Calculated properties

At the r²SCAN+rVV10 level, GaEt3 adsorbed on bare monoclinic HfO2(001) (coverage 0.95 per nm², intact) (remark: the surface is metastable, as it has a lower form) shows a deformation energy of the surface of 0.46 eV, a deformation energy of the adsorbate of 0.86 eV, an interaction energy of the deformed adsorbate and surface of -3.25 eV and a nonlocal dispersion term of the adsorption energy of -0.66 eV.
According to r²SCAN+rVV10, Ti(NMe2)4 adsorbed on a free monolayer of WS2 (coverage 0.72 per nm², intact) has a deformation energy of the surface of 0.00 eV, a deformation energy of the adsorbate of 0.04 eV, an interaction energy of the deformed adsorbate and surface of -0.71 eV and a nonlocal dispersion term of the adsorption energy of -0.57 eV.
At the r²SCAN+rVV10 level, W(NtBu)2(NMe2)2 adsorbed on bare GaN(10-10) (coverage 0.55 per nm², intact) shows a deformation energy of the surface of 0.73 eV, a deformation energy of the adsorbate of 2.70 eV, an interaction energy of the deformed adsorbate and surface of -7.57 eV and a nonlocal dispersion term of the adsorption energy of -1.19 eV.
According to r²SCAN+rVV10, ZnEt2 adsorbed on hydroxylated MgO(111), with 13.1 bridging OH per nm² (coverage 1.09 per nm², intact) has a deformation energy of the surface of 0.40 eV, a deformation energy of the adsorbate of 0.56 eV, an interaction energy of the deformed adsorbate and surface of -1.69 eV and a nonlocal dispersion term of the adsorption energy of -0.37 eV.
At the r²SCAN+rVV10 level, Hf(NEtMe)4 adsorbed on fluorinated bixbyite In2O3(111), with 3.4 bridging F per nm² (coverage 0.56 per nm², intact) (remark: a bond of the surface opens) shows a deformation energy of the surface of 1.42 eV, a deformation energy of the adsorbate of 2.21 eV, an interaction energy of the deformed adsorbate and surface of -6.55 eV and a nonlocal dispersion term of the adsorption energy of -1.16 eV.
According to r²SCAN+rVV10, SiMe3(NMe2) adsorbed on AlN(10-10), with one F on each top Al and one H on each top N (coverage 1.08 per nm², intact) has a deformation energy of the surface of 0.02 eV, a deformation energy of the adsorbate of 0.02 eV, an interaction energy of the deformed adsorbate and surface of -0.67 eV and a nonlocal dispersion term of the adsorption energy of -0.38 eV.
At the r²SCAN+rVV10 level, W(NtBu)2(NMe2)2 adsorbed on a free monolayer of MoS2, with one top S in 16 missing (coverage 0.72 per nm², intact) (remark: the gap nearly closes, so it's sensitive to the cell and method) shows a deformation energy of the surface of 0.00 eV, a deformation energy of the adsorbate of 0.01 eV, an interaction energy of the deformed adsorbate and surface of -0.88 eV and a nonlocal dispersion term of the adsorption energy of -0.74 eV.
According to r²SCAN+rVV10, SiH2(NEt2)2 adsorbed on bare In0.5Ga0.5As(110) (coverage 0.51 per nm², intact) (remark: the alloy is an ordered stand-in) has a deformation energy of the surface of 0.25 eV, a deformation energy of the adsorbate of 0.33 eV, an interaction energy of the deformed adsorbate and surface of -1.73 eV and a nonlocal dispersion term of the adsorption energy of -0.62 eV.
At the r²SCAN+rVV10 level, octafluorocyclobutane adsorbed on chlorinated rutile TiO2(110), with 2.6 terminal Cl and 2.6 bridging Cl per nm² (coverage 0.87 per nm², intact) shows a deformation energy of the surface of 0.03 eV, a deformation energy of the adsorbate of 0.03 eV, an interaction energy of the deformed adsorbate and surface of -0.75 eV and a nonlocal dispersion term of the adsorption energy of -0.48 eV.
At the r²SCAN+rVV10 level, C₂H₄ on Ge(100)-(2×1) with each dimer atom capped by a single H (coverage 0.78 per nm², intact) (remark: at best metastable, as a reacted form is lower in r2SCAN+rVV10) shows a deformation energy of the surface of 0.00 eV, a deformation energy of the adsorbate of 0.00 eV, an interaction energy of the deformed adsorbate and surface of -0.17 eV, a nonlocal dispersion term of the adsorption energy of -0.13 eV, a zero-point energy change on adsorption of 0.02 eV and a highest harmonic wavenumber of the adsorbate of 3219 cm-1.
According to r²SCAN+rVV10, acetic acid adsorbed on bare diamond(100), with symmetric dimers (2×1) (coverage 0.99 per nm², intact) (remark: a lower magnetic state wasn't used; at best metastable, as a reacted form is lower in r2SCAN+rVV10) has a deformation energy of the surface of 0.75 eV, a deformation energy of the adsorbate of 3.18 eV, an interaction energy of the deformed adsorbate and surface of -5.95 eV and a nonlocal dispersion term of the adsorption energy of -0.36 eV.
According to r²SCAN+rVV10, InMe3 adsorbed on α-cristobalite SiO2(101) with 4.9 Si-H per nm² (coverage 0.61 per nm², intact) has a deformation energy of the surface of 0.03 eV, a deformation energy of the adsorbate of 0.03 eV, an interaction energy of the deformed adsorbate and surface of -0.62 eV and a nonlocal dispersion term of the adsorption energy of -0.31 eV.